DFT-HSE06 run on Ca5Mg (space group P-6m2), (11-20) surface, 7.6 Å film (remark: doubtful) finished: density of states within about 0.2 eV of the Fermi level = 0.782 states/eV per atom
DFT-HSE06 run on BiNbO4 (bismuth niobate) (space group No. 88) finished: energy of formation = -2.11 eV/atom
DFT-r2SCAN run on Mo2Rh12SnGe (space group No. 139) finished: calculated band gap = 0.00 eV
DFT-HSE06 run on (0 1 0) ordered Mg1.5Zn4.5Al surface (space group No. 71), t_film = 9.5 Å (remark: doubtful) finished: density of states within about 0.2 eV of the Fermi level = 0.276 states/eV per atom
DFT-PBEsol run on (1 0 0) Mg3Ir2Cu surface (space group No. 65), t_film = 6.4 Å finished: work function = 4.20 eV
DFT-PBEsol run on CsRbIn2O2 (space group Cm), neutral H interstitial, 36-atom cell, from the pure elements finished: defect formation energy = 0.67 eV
SevenNet-l3i5 (machine-learned potential) run on Zr4C2O (space group No. 12) (remark: without LO-TO splitting) finished: top optical phonon = 595 cm-1
DFT-r2SCAN run on CsClF6 (space group No. 166) (remark: doubtful) finished: hole mass (harmonic mean over directions) = 6.359 m_e
MS1 run on Y2NbFeSi2 (space group No. 115), ruthenium-for-iron substitution (Ru_Fe), 1/4 substitution (remark: doubtful: it includes the strain energy of another functional's geometry) finished: substitution energy = -0.44 eV
DFT (LDA) run on Ca2HfThBr12 (space group No. 25) (remark: doubtful: it includes the strain energy of another functional's geometry) finished: energy of formation = -1.99 eV/atom
MS1 run on LaRh2SbAs (space group P4/nmm), (100) surface, 4.4 Å film (remark: doubtful: it includes the strain energy of another functional's geometry) finished: surface energy = 1.00 J/m2
DFT-HSE06 run on (1 1 0) Ta3NbC surface (space group No. 12), t_film = 9.4 Å finished: work function = 3.45 eV
rVV10 run on TaV2SnS8 (space group No. 10) finished: density of states within about 0.4 eV of the Fermi level = 0.550 states/eV per atom, spin polarisation near the Fermi level = 60.82 %, largest spin moment on one atom = 1.442 μB
HISS+SOC run on RuPtP, (110)-oriented film, roughly 8 Å in thickness, outermost Pt sites occupied by Ni finished: work function = 4.79 eV
DFT-PBEsol run on CrNi3S4 (space group P-43m) finished: density of states within about 0.4 eV of the Fermi level = 0.793 states/eV per atom, spin polarisation near the Fermi level = -4.68 %, largest spin moment on one atom = 0.119 μB
DFT-r2SCAN run on MgCdCu2O4 (space group No. 65) (remark: doubtful: the cell and its end members may not have kept one structure) finished: energy of mixing from MgCd3O4 and MgCu3O4 in the Cmmm structure = 57.30 meV/atom
DFT-HSE06 run on ZrPbO4 (space group No. 109) finished: energy of formation = -2.17 eV/atom
DFT-PBEsol run on (0 1 0) Y6Sb5Se surface (space group No. 12), t_film = 19.2 Å finished: surface energy = 1.19 J/m2
DFT-r2SCAN run on RuNi3Si4 (space group R3), neutral Ni-on-Si antisite (next to 5 Ni, 2 Ru and 6 Si), 32-atom cell finished: mean outward shift of the defect site's first shell of neighbours = -0.010 Å, largest shift of a host atom = 0.268 Å
PET-OMAD-S (machine-learned potential) run on (0 0 1) CuIn2Sb2 surface (space group No. 14), t_film = 8.4 Å finished: surface energy = 0.46 J/m2
DFT-HSE06 run on TiHf4NbC6 (space group No. 156), zirconium-for-hafnium substitution (Zr_Hf) (site 1 of 4), 1/16 substitution finished: density of states within about 0.4 eV of the Fermi level = 0.154 states/eV per atom
DFT-PBEsol run on AgBSe2, gallium-for-boron substitution (Ga_B) in a sheet, 1/8 substitution finished: ionization energy = 5.48 eV
DFT-HSE06 run on Ni5O8 (space group No. 12) (remark: not the ground state) finished: lattice constant a = 9.366 Å, lattice constant b = 5.566 Å, lattice constant c = 4.750 Å, density = 5.706 g/cm³, mean distance to the nearest neighbour = 1.847 Å, β of the conventional cell = 97.88 °
DFT-r2SCAN run on Nb4PdPt3Ge4 (space group No. 6) finished: energy of formation = -0.57 eV/atom
DFT-HSE06 run on Ca2Ir4Ga3Sn (space group No. 115), neutral interstitial gallium (Ga_i), 30-atom simulation cell, with respect to the elemental phases (remark: doubtful: it includes the strain energy of another functional's geometry) finished: defect formation energy = 0.59 eV
DFT-HSE06 run on ordered Mg0.75Zn0.25Ga (space group No. 2), neutral oxygen in an interstitial position (O_i), 32-atom supercell finished: density of states within about 0.4 eV of the Fermi level = 0.282 states/eV per atom
OFR2 run on Sc2SiTe (space group No. 166), arsenic-for-silicon substitution (As_Si), 1/7 substitution (remark: doubtful: it includes the strain energy of another functional's geometry) finished: substitution energy = -1.92 eV
DFT-PBEsol run on La3Pt2 (space group No. 148), strontium-for-lanthanum substitution (Sr_La) (10-fold site), 1/18 substitution finished: density of states within about 0.4 eV of the Fermi level = 0.927 states/eV per atom
TM run on YRuIrSi2 (space group I-4m2), Pd substituting for Ru, 20% Pd finished: density of states within about 0.4 eV of the Fermi level = 0.357 states/eV per atom
PET-OMat-S (machine-learned potential) run on (1 1 0) ScHfCo2 surface (space group No. 123), t_film = 8.8 Å finished: surface energy = 1.60 J/m2
WC run on (1 0 0) Rb2PBr5 surface (space group No. 107), t_film = 11.6 Å finished: calculated band gap = 2.34 eV
DFT-r2SCAN run on (0 1 0) Ca2PtP surface (space group No. 38), t_film = 8.6 Å finished: surface energy = 0.83 J/m2